FeZn2 (Cmcm) was studied in PET-OMATPES, in a cluster expansion on structures that the potential relaxed and DFT didn't, where its order–disorder transition temperature from an MLIP-based cluster expansion equals 830 K, its onset temperature of the fully disordered phase (ML-potential cluster expansion) equals 850 K, its antisite concentration at 1000 K from a cluster expansion fitted to a machine-learned potential equals 66.7 % and its ordering energy from an MLIP-based cluster expansion equals 48 meV/atom.